Calculated properties

According to r2SCAN meta-GGA, a substitutional Ag impurity at the Pd site (7-fold site) in Sr$_3$PtPd$_8$ (#12) (1/24 substitution) has a mean density of states in a window of roughly ±0.4 eV centred on E$_F$ of 0.579 states/eV per atom.
According to DFT (PBEsol), Ba$_5$V$_5$O$_{14}$ (#164) has a mean density of states in a window of roughly ±0.4 eV centred on E$_F$ of 0.388 states/eV per atom, a degree of spin polarisation around E$_F$ of 51.13 % and a maximum spin magnetic moment on a single atom of 1.378 Bohr magnetons.
At the DFT (PBEsol) level, Ir$_4$AgRh$_2$ (#38) shows a mean density of states in a window of roughly ±0.4 eV centred on E$_F$ of 1.151 states/eV per atom and a ΔE$_{mix}$ vs. I4/mmm Ir$_4$Rh$_3$ and I4/mmm Ir$_4$Ag$_3$ of 112.3 meV/atom.
At the DFT (PBEsol) level, a substitutional Ge impurity at the As site in Ba$_2$Au$_2$SnAs (#187) (1/4 substitution) shows a mean density of states in a window of roughly ±0.4 eV centred on E$_F$ of 0.558 states/eV per atom.